DFT results

[DFT (r2SCAN)] MnFe3B3 (Pnma): formation energy = -0.30 eV/atom
[DFT-PBEsol] MnV2N3 (Amm2): bulk modulus = 289 GPa